LiAuI2 in F222 | r²SCAN+rVV10 | magnetic moment per atom: 0.00 μB/atom
TlCuThSe3 in Cmcm | r²SCAN+rVV10 | magnetic moment per atom: 0.00 μB/atom
cubic perovskite LaCuO3 | r²SCAN+rVV10 | magnetic moment per atom: 0.00 μB/atom
NaAlF4 in P21/m | r²SCAN | magnetic moment per atom: 0.00 μB/atom